DFT results

r²SCAN+rVV10 run on BrCl3GeTl2 (No. 107) finished: energy above hull = 55 meV/atom, cohesive energy = 3.03 eV/atom, density = 5.23 g/cm³, formation energy with spin-orbit coupling = -0.949 eV/atom